Zr2PdZn2 (P4/mbm), neutral Zr-on-Zn antisite, 30-atom cell, from the pure elements / PET-OMAD-S (machine-learned potential) / formation energy 1.1 eV